First-principles data

When LiAsF$_{6}$ (lithium hexafluoroarsenate) (No. 148) is calculated with PBEsol, the static dielectric constant is 5.5. When the Zn-Ru compound Zn$_{3}$Ru$_{2}$ (No. 213) is calculated with PBEsol, the E$_{form}$ is -0.07 eV atom⁻¹. We ran PBE on Ta$_{5}$W$_{2}$C$_{7}$ (tantalum tungsten carbide) (No. 166) and found that its lowest q = 0 optical phonon frequency ν$_{opt}$ (minus sign if imaginary) is 43.09 cm^-1. We ran rev-vdW-DF2 on ordered Sn$_{0.375}$Si$_{0.125}$Ge$_{0.5}$ (No. 215) (remark: doubtful) and found that its electronic density of states near the Fermi level (within about 0.2 eV) is 0.039 states/eV per atom. We ran PBE on PdPtTe$_{2}$ (palladium platinum telluride) (No. 164) (-1.2% [1$\bar{1}$00] uniaxial strain) and found that its electronic density of states near the Fermi level (within about 0.2 eV) is 0.547 states/eV per atom, its E$_{strained}$ − E$_{unstrained}$ is 0.590 meV/atom and its uniaxial tensile stress (negative in compression) is -0.682 GPa. We ran PBEsol on ThCu2Ge2 (P4/nmm) and found that its C$_{33}$ is 165.4 GPa, its C$_{44}$ is 74.82 GPa, its Hill-averaged Poisson ratio is 0.316, its polycrystalline longitudinal sound velocity is 4.533 km/s, its v$_{t}$ (polycrystal) is 2.353 km/s and its Θ$_{D}$ (elastic) is 304.1 K. We ran r2SCAN+D3(BJ) on WAsI (No. 6) ((001) biaxial strain, ε$_{∥}$ = -4.5%, ε$_{⊥}$ = 0) and found that its electronic density of states near the Fermi level (within about 0.4 eV) is 0.440 states/eV per atom, its E$_{strained}$ − E$_{unstrained}$ is 59.15 meV/atom and its average in-plane stress (tensile positive) is -9.709 GPa. When the Pd-Cu compound PdCu$_{7}$ (No. 25) is calculated with PBE, the E$_{form}$ is -0.02 eV atom⁻¹.